First-principles data

Tin at the hafnium position neighboring the hydrogen interstitial in monoclinic HfO2 (P21/c) (charge 0, spin 1/2, about C1 symmetry, nucleus: O with 3 Hf at 2.12 to 2.22 Å and 1 Sn at 2.34 Å, 2.34 Å from the atom with the most spin) was studied in r²SCAN on HSE06 geometries (remark: this charge is never the stable one; in a test radical the isotropic part was over 25% off the all-electron value), where its ¹⁷O hyperfine coupling (A_xx + A_yy + A_zz)/3 equals -49.3 MHz and its ¹⁷O dipolar hyperfine coupling T (A∥ = a_iso + 2T) equals -7.70 MHz.
Within DD-PBE0 on HSE06 geometries, a titanium vacancy defect in tetragonal TiSrO3 (charge -1, spin 1/2, about C1 symmetry, nucleus: O with 2 Ti at 1.86 to 2.06 Å and 3 Sr at 2.70 to 2.84 Å, 2.9 Å from the atom with the most spin) (remark: this charge is never the stable one; the state is in doubt; some of the distortion may be the host's own) is found to have a ¹⁷O hyperfine coupling (A_xx + A_yy + A_zz)/3 of -4.70 MHz, a ¹⁷O dipolar hyperfine coupling T (A∥ = a_iso + 2T) of -3.24 MHz, a ¹⁷O nuclear quadrupole coupling e²Qq/h of 1.07 MHz and an atomic spin population (Voronoi partitioning) of 0.019 electrons.
A gallium vacancy defect neighboring the hydrogen interstitial in monoclinic Ga2O3 (charge -1, spin 1/2, on the Ga site with 4 O at a mean 1.84 Å, about Cs symmetry, nucleus: O with 4 Ga at 1.87 to 2.09 Å, 2.74 Å from the atom with the most spin, mean of 2 alike) was studied in HSE06, where its ¹⁷O hyperfine coupling (A_xx + A_yy + A_zz)/3 equals -4.28 MHz, its ¹⁷O dipolar hyperfine coupling T (A∥ = a_iso + 2T) equals -4.79 MHz, its ¹⁷O nuclear quadrupole coupling e²Qq/h equals -2.32 MHz, its nuclear quadrupole coupling asymmetry η equals 0.38, its atomic spin population (Voronoi partitioning) equals 0.024 electrons and its N_s↑ − N_s↓ in the atom's PAW sphere equals 0.001 electrons.
Sulfur at the oxygen position in monoclinic ZnGaInO4 (P2/m) (Ga and Zn ordered in rows, charge +3, spin 1/2, on the O site with 3 In and 1 Zn at a mean 2.12 Å, about C1 symmetry, nucleus: O with 2 Zn at 1.85 to 1.97 Å and 1 Ga at 1.86 Å, 3.37 Å from the atom with the most spin) was studied in PBEsol on HSE06 geometries (remark: this charge is never the stable one), where its ¹⁷O hyperfine coupling (A_xx + A_yy + A_zz)/3 equals -9.86 MHz, its ¹⁷O dipolar hyperfine coupling T (A∥ = a_iso + 2T) equals -7.57 MHz, its ¹⁷O nuclear quadrupole coupling e²Qq/h equals 4.19 MHz and its atomic spin population (Voronoi partitioning) equals 0.047 electrons.
Within HSE06, N on O's site in alpha-quartz SiO2 (P3221) (charge +1, spin 1, about C1 symmetry, nucleus: O with 2 Si at 1.58 to 1.63 Å, 2.66 Å from the atom with the most spin) (remark: HSE06, which gave the structure, may spread the hole too far) is found to have a ¹⁷O hyperfine coupling (A_xx + A_yy + A_zz)/3 of -3.63 MHz, a ¹⁷O dipolar hyperfine coupling T (A∥ = a_iso + 2T) of -2.43 MHz, a ¹⁷O nuclear quadrupole coupling e²Qq/h of -5.03 MHz, a nuclear quadrupole coupling asymmetry η of 0.21, an atomic spin population (Voronoi partitioning) of 0.028 electrons and a N_s↑ − N_s↓ in the atom's PAW sphere of 0.001 electrons.
Phosphorus at the aluminum position in α-Al2O3 (R-3c) (charge -3, spin 1/2, about C1 symmetry, nucleus: O with 3 Al at 1.82 to 1.87 Å and 1 P at 1.87 Å, 1.87 Å from the atom with the most spin) was studied in PBEsol on HSE06 geometries (remark: this charge is never the stable one), where its ¹⁷O hyperfine coupling (A_xx + A_yy + A_zz)/3 equals -43.3 MHz, its ¹⁷O dipolar hyperfine coupling T (A∥ = a_iso + 2T) equals -10.7 MHz, its ¹⁷O nuclear quadrupole coupling e²Qq/h equals 1.48 MHz and its atomic spin population (Voronoi partitioning) equals 0.075 electrons.
Within PBEsol on HSE06 geometries, interstitial O in wurtzite AlN (P63mc) (charge -1, spin 1/2, about Cs symmetry, nucleus: O with 3 Al at 1.73 to 1.96 Å, part of the defect, 2.03 Å from the atom with the most spin) (remark: this charge is never the stable one) is found to have a ¹⁷O hyperfine coupling (A_xx + A_yy + A_zz)/3 of -78.4 MHz, a ¹⁷O dipolar hyperfine coupling T (A∥ = a_iso + 2T) of -39.9 MHz, a ¹⁷O nuclear quadrupole coupling e²Qq/h of -2.87 MHz and an atomic spin population (Voronoi partitioning) of 0.244 electrons.
Mg on Ti's site in rutile TiO2 (P42/mnm) (charge -1, spin 1/2, about Cs symmetry, nucleus: O with 3 Ti at 1.93 to 1.99 Å, 2.72 Å from the atom with the most spin, mean of 2 alike) was studied in HSE06 (remark: this charge is never the stable one), where its ¹⁷O hyperfine coupling (A_xx + A_yy + A_zz)/3 equals -7.65 MHz, its ¹⁷O dipolar hyperfine coupling T (A∥ = a_iso + 2T) equals -5.45 MHz, its ¹⁷O nuclear quadrupole coupling e²Qq/h equals 1.87 MHz, its nuclear quadrupole coupling asymmetry η equals 0.82, its atomic spin population (Voronoi partitioning) equals 0.030 electrons and its N_s↑ − N_s↓ in the atom's PAW sphere equals 0.001 electrons.